Computed values

At the PBEsol+U+V (U and V by linear response) level, MgMo2O4 (Fd-3m) (element: Mo) shows a largest atomic magnetic moment from PBEsol+U+V of 1.73 μB. At the RPBE level, the (210) surface of LuIrSi (Pnma) (slab: large) shows a DFT-RPBE adsorption energy E_ads of O of -2.262 eV. At the r2SCAN level, Zn7TiTa8O28 (P1) shows an enthalpy of formation of -2.61 eV/atom. At the HSE06+D3 level, CuBeGaSe3 (C222_1) shows an enthalpy of formation of -0.68 eV/atom. At the r2SCAN+rVV10 level, LaCoSn2 (P4/nmm) shows a density of 7.63 g cm⁻³, a formation energy with respect to competing phases of 126 meV atom⁻¹, an E_coh per atom of 4.49 eV/atom and a density of states at the Fermi level of 0.25 per eV per atom. At the r2SCAN level, oxygen at an interstitial site in CaMg4Au2 (P4_2/mnm) shows a single-atom oxygen binding energy in the host of 4.27 eV, a change in cell volume induced by one extra oxygen atom of 8.1 Å3 and a change in total magnetization of the cell upon insertion of one O atom of 0.00 μB. According to r2SCAN, MgPd2Sn2 (Pmmn) has a magnetization M of 0.00 μB/atom. According to r2SCAN, against HSE06's band edges, gallium substituting for germanium in Ag2CdGeS4 (Pna2_1) has a donor transition level below the conduction band minimum of 1.78 eV, an acceptor transition level relative to the valence band maximum of 0.23 eV and a deepest defect energy level (above the VBM or below the CBM, whichever is closer) of 0.23 eV. In the lab, Mg2Ga (P-62c) shows a density of 3.25 g/cm³ (single crystal, X-ray density). At the r2SCAN level, Mg2Ga (P-62c) shows a density of 3.33 g cm⁻³, a formation energy with respect to competing phases of -3 meV atom⁻¹, an E_coh per atom of 2.24 eV/atom and a density of states at the Fermi level of 0.29 per eV per atom. According to r2SCAN, MnIr2Zn (Fm-3m) has a mean atomic volume of 13.6 Å3/atom. At the an optimally tuned hybrid (PBE-based) level, zircon (ZrSiO4) shows a tuned short-range Hartree–Fock exchange fraction of 30.7 % and a spatial spread of the Wannier orbital on which the hybrid functional is tuned of 1.00 Å². According to r2SCAN+D4, LaSbS3 (P2_1/c) has a density of 4.20 g cm⁻³ and a formation energy with respect to competing phases of 53 meV atom⁻¹.